interstitial H in a non-crystalline In-Ga-Zn mixed oxide (In:Ga:Zn = 5:1:6 by moles of metal), structure 6, 162 atoms per cell by HISS (remark: a learned potential made the glass; not checked against measurements) -> +1/-1 charge-state transition level measured downward from the CBM (each charge at its preferred site, non-hydride configurations excluded at -1) -0.58 eV, (+1/-1) charge transition level below the conduction band minimum, between the most stable site of each charge state -0.47 eV
an adlayer of acac on Al/Ni-terminated NiAl(110), 0.94 nm² cell, acac: acetylacetonate by rev-vdW-DF2 -> Φ(θ = 4.3 nm⁻²) 2.58 eV, average Bader charge per adsorbate at a coverage of 4.3 nm⁻² -1.23 e